Computed values

gas-phase reaction YCl3(NH2Me) → YCl3 + MeNH2
functional: a collision-limit estimate on ωB97M-V//PBE0-D3(BJ)
remark: not checked against measurements
log10 of the upper-bound first-order rate constant (s⁻¹) in the high-pressure limit at 200 °C: 0.6
log10 of the upper-bound first-order rate constant (s⁻¹) in the high-pressure limit at 300 °C: 3.6
log10 of the upper-bound first-order rate constant (s⁻¹) in the high-pressure limit at 400 °C: 5.7

F + Zr system (two neutral atoms in free space), most stable electronic state found, E = 0 for the dissociated atoms
functional: scalar-relativistic Hartree-Fock
remark: not checked against measurements
interatomic potential energy U(r) at r = 1 Å: 47.58 eV
interatomic potential energy U(r) at r = 1.1 Å: 28.21 eV
interatomic potential energy U(r) at r = 1.2 Å: 15.94 eV
interatomic potential energy U(r) at r = 1.3 Å: 7.855 eV
interatomic potential energy U(r) at r = 1.4 Å: 2.578 eV
interatomic potential energy U(r) at r = 1.5 Å: -0.766 eV

amorphous multicomponent oxide with In, Ga and Zn cations in a mole ratio of 4:1:1, O atom (neighbours Ga at 1.86 Å (which has 4 O), Zn at 2.12 Å (4 O), In at 2.16 Å (5 O), Zn at 2.18 Å (4 O); 2.54 Å from the defect) at an O vacancy (charge +2; the missing O was bonded to 1 In, 1 Ga and 2 Zn; nearest metals In at 2.3 Å, Zn at 2.4 Å, Zn at 2.5 Å, Ga at 3.1 Å and Zn at 3.2 Å)
functional: HSE06 ΔSCF on r2SCAN geometries
remark: not checked against measurements; a learned potential made the glass; includes a lasting rearrangement of the glass; without the cell's charged background, about 0.2 eV higher per unit of positive charge
O 1s core-level binding energy shift relative to the O average in the defect-free film: 0.86 eV

gaseous Pd(PF3), name: (trifluorophosphine)palladium
functional: ωB97M-V without VV10//ωB97X-D3(BJ)
remark: not checked against measurements
rotationally averaged electronic polarisability in the static limit: 7.79 Å³